First-principles data

PBEsol gives BGaZr4 (space group P4/mcc) a computed band gap of 0.00 eV. MS1 gives a (100)-oriented AlScTiZr surface (space group P4/nmm) (10.4 Å film) a computed band gap of 0.00 eV. HSE12s gives a (001)-oriented film of InPd (about 10 Å thick, with Sn for the outermost In) a computed band gap of 0.00 eV. HSE03 gives Cs2PdS2 (space group Cmc21) a computed band gap of 2.00 eV. BEEF-vdW predicts that the (100) surface of BaAgSn (space group P4/nmm) (12.2 Å film) has a computed band gap of 0.00 eV. PBEsol predicts that a (110)-oriented Ag4AlSc5 surface (space group P4/mmm) (9.6 Å film) has a computed band gap of 0.00 eV. HSE06 predicts that MnFeAl2 (space group I-4m2) has a computed band gap of 0.00 eV. HSE06 predicts that the (001) surface of In2S2Se (space group C2/c) (8.9 Å film) has a computed band gap of 2.52 eV. HSE06 predicts that a (010)-oriented MgTe2Zn surface (space group Pna21) (13.3 Å film) has a computed band gap of 3.08 eV. HISS gives B2CrW (space group I41md) a computed band gap of 0.00 eV. HSE06 predicts that a (110)-oriented In2LaY3 surface (space group Pmc21) (14.0 Å film) has a computed band gap of 0.00 eV. r2SCAN predicts that GaN6Sc5 (space group C2/m) has a computed band gap of 0.85 eV. HSE06 gives a (001)-oriented Ni7Zr2 surface (space group C2/m) (17.9 Å film) a computed band gap of 0.00 eV. HISS gives ScRhCuSi2 (space group I-4m2) a computed band gap of 0.00 eV. HSE06 gives GdO3V (space group Pnma) (remark: not the ground state; doubtful) a computed band gap of 2.00 eV. HSE06 predicts that In3Ir4O14Y (space group R-3m) has a computed band gap of 0.00 eV.